Calculated properties

At the DFT-HSE06 level, Sn3PbHgSe5 (Cm, #8) (remark: doubtful: the cells may differ in a second way, such as a distortion that only some of them made, so their differences needn't come from the stated change) shows a calculated bandgap of 0.30 eV. At the DFT-HSE06 level, In4Bi3Sb (P-43m, #215) shows a calculated bandgap of 0.00 eV. At the sX-LDA level, a (110) surface slab of Ba2AuSb (about 12 Å thick (on the ordered crystal's own axes)) shows a calculated bandgap of 0.52 eV. According to mBEEF, a (10-10) surface slab of Co3AuSn2 (about 11 Å thick (on the ordered crystal's own axes), with Bi for the outermost Sn) has a calculated bandgap of 0.00 eV. According to DFT-HSE06, RbCu2I3 (Pnma, #62) has a calculated bandgap of 3.41 eV. According to DFT-HSE06, a 2D sheet of SnSbTe3 (P2_1/m, #11) (1 layer) has a calculated bandgap of 0.00 eV. At the DFT-PBEsol level, TlCuZrSe3(110) (Cmcm, #63) (7.4 Å film) shows a calculated bandgap of 1.09 eV. According to DFT-HSE06, the (11-20) surface of CaMg5P4 (P-3m1) (6.3 Å film) has a calculated bandgap of 1.64 eV. At the DFT-HSE06 level, MnPt2Cu6(001) (C2/m, #12) (11.1 Å film) (remark: not the ground state) shows a calculated bandgap of 0.00 eV. According to DFT-r2SCAN, a (001) surface slab of Ni4Au2Si7 (about 8 Å thick) has a calculated bandgap of 0.00 eV. At the DFT-HSE06 level, PdAsO4(110) (I4_1md, #109) (6.9 Å film) shows a calculated bandgap of 0.00 eV. According to SCAN+rVV10, Mg3S2Se(010) (Cc, #9) (12.2 Å film) has a calculated bandgap of 3.61 eV.